First-principles data

Crystal	Space group	Case	Method	Remark	Result
La3IrNi2Sn3	P31m	-	r2SCAN+SOC	-	density of states within about 0.4 eV of the Fermi level 0.462 states/eV per atom
In$_2$CuAu$_9$	P4/mmm, #123	Ag-for-Au substitution (site 4 of 4), on 1 of 18 sublattice sites	AM05	-	density of states within about 0.4 eV of the Fermi level 0.314 states/eV per atom
NiPd$_3$	C2/m, #12	-	r2SCAN	-	density of states within about 0.4 eV of the Fermi level 1.037 states/eV per atom; spin polarisation near the Fermi level -47.65 %; largest spin moment on one atom 1.160 μB
V5MoSi2	P-4m2	Fe substituting for V (site 1 of 2), 1 in 20	HSE06	-	density of states within about 0.4 eV of the Fermi level 0.613 states/eV per atom
Ti5Ta2Pd	Fmm2	-	r2SCAN	-	density of states within about 0.4 eV of the Fermi level 1.249 states/eV per atom
Cr$_4$NiCoS$_8$	I-4m2, #119	neutral interstitial Li atom, calculated in a cell of 28 atoms	PBEsol	doubtful	density of states within about 0.4 eV of the Fermi level 0.509 states/eV per atom; spin polarisation near the Fermi level 58.92 %; net spin moment of the cell 15.61 μB; largest spin moment on one atom 2.424 μB
Mg4PtSn	R-3m	In substituting for Mg (10-fold site), 2.08% In	rev-vdW-DF2	doubtful: the k-mesh, or the interpolation on it, may be too coarse	density of states within about 0.4 eV of the Fermi level 0.372 states/eV per atom
MgZrCo4	F-43m	Al substituting for Mg, 1 in 4	r2SCAN	-	density of states within about 0.4 eV of the Fermi level 0.895 states/eV per atom; spin polarisation near the Fermi level -49.18 %; largest spin moment on one atom 1.660 μB
Ga$_3$Pd$_2$Sr	P6/mmm, #191	-	r2SCAN+SOC	-	density of states within about 0.4 eV of the Fermi level 0.453 states/eV per atom
AuYCaGe	F-43m, #216	Si-for-Ge substitution, on 1 of 8 sublattice sites	HSE06	-	density of states within about 0.4 eV of the Fermi level 0.270 states/eV per atom
InNi$_4$Gd	F-43m, #216	-	PBEsol	-	density of states within about 0.4 eV of the Fermi level 0.777 states/eV per atom; spin polarisation near the Fermi level 1.14 %; largest spin moment on one atom 6.951 μB
C15b InCu$_4$Yb	-	-	r2SCAN	doubtful: the average over energy may be far from the value at the Fermi level itself, and can even change the other way	density of states within about 0.4 eV of the Fermi level 1.738 states/eV per atom